Computed values

Task: estimate the DD-PBE0 on HSE06 geometries result for Ti substituting for Mg in rock salt magnesia (charge 0, spin 1, about C2h symmetry, nucleus: Ti with 6 O at 2.14 to 2.19 Å, part of the defect and with the most spin) (remark: not checked against measurements).
Answer: CQ(⁴⁷Ti) -37.5 MHz